Relaxed structures from a DFT study of a free-standing (110) film of 4 cation layers cut from rutile (P42/mnm) GeO2; 2×1 cell, with 1 × (O added as a peroxide) on each face per 36 Å² cell

They can include metastable forms, forms that only their symmetry keeps from distorting, and reference structures, such as a clean host or a free molecule. Many lattices were held, and may come from another functional. Learned potentials proposed many of the starting structures, and made any amorphous part.

A film (16 Ge and 34 O atoms), relaxed in r2SCAN+rVV10:
50
Lattice="5.7493 0 0 0 6.2284 0 0 0 26.8" pbc="T T F"
O 0.002 4.938 7.021
O 0.002 3.519 7.436
O 2.877 3.102 7.494
O 1.41 1.038 8.415
O 4.344 1.038 8.415
Ge 1.503 3.063 8.644
Ge 4.25 3.063 8.644
Ge 0.002 5.972 8.665
Ge 2.877 6.202 8.919
O 1.546 4.93 8.99
O 4.207 4.929 8.99
O 0.002 2.917 9.832
O 2.877 2.827 9.956
O 0.002 0.035 10.623
O 2.877 0.127 10.71
O 1.442 4.298 11.746
O 4.311 4.298 11.747
Ge 0.002 3.087 11.776
Ge 2.877 3.069 11.821
O 1.416 1.881 11.929
O 4.337 1.881 11.929
Ge 1.416 6.206 11.881
Ge 4.337 6.206 11.881
O 0.002 6.133 13.083
O 2.877 6.155 13.075
O 0.002 3.214 13.717
O 2.877 3.192 13.725
O 1.417 1.238 14.871
O 4.337 1.238 14.871
Ge 1.416 3.141 14.919
Ge 4.338 3.141 14.919
Ge 0.002 0.032 15.024
Ge 2.877 0.05 14.979
O 1.443 5.049 15.053
O 4.311 5.049 15.053
O 2.877 2.991 16.09
O 0.002 3.083 16.177
O 2.877 0.291 16.845
O 0.002 0.201 16.968
O 1.547 4.416 17.81
O 4.207 4.416 17.81
Ge 2.877 3.143 17.881
Ge 0.002 3.374 18.134
Ge 1.503 0.054 18.156
Ge 4.251 0.053 18.156
O 1.41 2.079 18.385
O 4.344 2.079 18.384
O 2.877 0.014 19.306
O 0.003 5.826 19.364
O 0.003 4.407 19.779

A film (16 Ge and 34 O atoms), relaxed in r2SCAN+rVV10:
50
Lattice="5.7493 0 0 0 6.2284 0 0 0 26.8" pbc="T T F"
O 5.748 1.253 7.016
O 5.748 2.672 7.43
O 2.873 3.094 7.488
O 1.406 5.153 8.419
O 4.341 5.152 8.419
Ge 1.5 3.128 8.639
Ge 4.247 3.128 8.639
Ge 5.748 0.222 8.663
Ge 2.874 6.219 8.916
O 1.544 1.263 8.982
O 4.203 1.263 8.983
O 5.748 3.265 9.828
O 2.874 3.353 9.951
O 5.748 6.182 10.621
O 2.874 6.089 10.708
O 1.437 1.902 11.784
O 4.31 1.902 11.784
Ge 2.874 3.139 11.82
Ge 5.748 3.121 11.773
O 1.415 4.321 11.888
O 4.332 4.321 11.888
Ge 1.413 6.219 11.879
Ge 4.334 6.219 11.879
O 2.874 0.005 13.074
O 5.748 0.001 13.081
O 2.874 3.12 13.726
O 5.748 3.116 13.719
O 1.415 1.208 14.912
O 4.332 1.208 14.912
Ge 1.413 3.105 14.921
Ge 4.335 3.105 14.921
Ge 2.874 0.026 14.98
Ge 5.748 0.008 15.027
O 1.437 5.017 15.016
O 4.31 5.017 15.016
O 2.874 2.975 16.092
O 5.748 3.068 16.179
O 2.874 0.24 16.849
O 5.748 0.152 16.972
O 1.544 4.379 17.817
O 4.204 4.379 17.818
Ge 2.874 3.107 17.884
Ge 5.749 3.338 18.137
Ge 1.5 0.015 18.161
Ge 4.247 0.016 18.161
O 1.406 2.04 18.381
O 4.341 2.04 18.381
O 2.874 6.21 19.312
O 5.749 5.788 19.37
O 0 4.369 19.784

A film (16 Ge and 34 O atoms), relaxed in r2SCAN+rVV10:
50
Lattice="5.7493 0 0 0 6.2284 0 0 0 26.8" pbc="T T F"
O 2.872 1.292 7.02
O 2.872 2.711 7.432
O 5.747 3.129 7.493
O 1.465 5.194 8.412
O 4.279 5.194 8.412
Ge 1.374 3.169 8.641
Ge 4.371 3.168 8.641
Ge 2.872 0.26 8.666
Ge 5.747 0.029 8.913
O 1.328 1.302 8.989
O 4.417 1.302 8.988
O 2.872 3.315 9.832
O 5.747 3.406 9.95
O 2.872 6.199 10.627
O 5.747 6.105 10.704
O 1.432 1.936 11.746
O 4.312 1.936 11.746
Ge 2.872 3.147 11.792
Ge 5.747 3.165 11.805
Ge 1.452 0.028 11.88
Ge 4.292 0.028 11.88
O 1.454 4.353 11.928
O 4.29 4.353 11.928
O 2.872 0.089 13.082
O 5.747 0.092 13.074
O 2.872 3.031 13.726
O 5.747 3.033 13.718
Ge 1.418 3.095 14.92
Ge 4.327 3.095 14.92
O 1.416 4.998 14.871
O 4.329 4.998 14.871
Ge 2.873 6.186 14.995
Ge 5.747 6.204 15.007
O 1.438 1.186 15.054
O 4.307 1.186 15.054
O 2.872 3.245 16.096
O 5.747 3.151 16.173
O 2.873 5.942 16.85
O 5.747 6.033 16.968
O 1.542 1.817 17.811
O 4.203 1.817 17.812
Ge 2.873 3.089 17.887
Ge 5.747 2.859 18.134
Ge 1.496 6.178 18.158
Ge 4.249 6.178 18.158
O 1.405 4.153 18.388
O 4.341 4.153 18.388
O 2.873 6.217 19.307
O 5.747 0.407 19.368
O 5.748 1.827 19.78

A film (16 Ge and 34 O atoms), relaxed in r2SCAN+rVV10:
50
Lattice="5.7493 0 0 0 6.2284 0 0 0 26.8" pbc="T T F"
O 0.002 1.248 7.017
O 0.002 2.669 7.427
O 2.877 3.09 7.488
O 1.408 5.151 8.417
O 4.345 5.151 8.417
Ge 1.501 3.125 8.637
Ge 4.253 3.125 8.638
Ge 0.002 0.22 8.665
Ge 2.877 6.217 8.912
O 1.547 1.261 8.983
O 4.207 1.261 8.983
O 0.003 3.261 9.829
O 2.877 3.354 9.945
O 0.003 6.181 10.626
O 2.877 6.084 10.703
O 1.445 1.9 11.783
O 4.31 1.9 11.783
Ge 0.003 3.117 11.79
Ge 2.877 3.139 11.803
O 1.419 4.319 11.888
O 4.336 4.319 11.888
Ge 1.423 6.216 11.879
Ge 4.332 6.216 11.879
O 0.003 0.012 13.082
O 2.878 6.218 13.075
O 0.003 3.103 13.725
O 2.878 3.126 13.718
O 1.462 1.204 14.912
O 4.294 1.204 14.913
Ge 1.458 3.102 14.921
Ge 4.298 3.102 14.92
Ge 0.003 0.024 14.997
Ge 2.878 0.002 15.01
O 1.436 5.014 15.016
O 4.32 5.014 15.016
O 0.003 2.969 16.097
O 2.878 3.066 16.173
O 0.003 0.239 16.854
O 2.878 0.147 16.971
O 1.332 4.375 17.817
O 4.422 4.375 17.817
Ge 0.003 3.103 17.888
Ge 2.877 3.334 18.135
Ge 1.379 0.011 18.162
Ge 4.376 0.011 18.163
O 1.471 2.036 18.383
O 4.283 2.036 18.383
O 0.003 6.205 19.312
O 2.877 5.783 19.373
O 2.878 4.362 19.783
